Simulation summary

DFT (r2SCAN) run on Rh4IrPt4 (I4/mmm) finished: interband ε2 at 3 eV = 14, interband ε2 at 5 eV = 4.0